Simulation summary

Within r²SCAN, Zr₃BeB₅ [Amm2] is found to have a K_0 of 220 GPa.
Within r2SCAN+rVV10, a hcp Os(101̄0)/tetragonal SnO(001) junction (remark: this method failed a lab check: work of separation) is found to have a work of separation per unit area of 2.09 J m-2.
Within r2SCAN+rVV10 with HSE06 band edges, hexagonal Si₃N₄(0001) with a cubic CeO₂(111) overlayer is found to have a valence band lineup (CeO₂ measured from Si₃N₄) of -1.99 eV and a conduction band lineup (CeO₂ measured from Si₃N₄) of -4.30 eV.
Within r2SCAN+rVV10 with HSE06 band edges, P63/mmc Ti(0001) on Pna21 ZnSiN2(120) (remark: this method failed a lab check: a barrier's change between two metals on one substrate) is found to have a φ_Bn of 2.22 eV and a φ_Bp of 2.66 eV.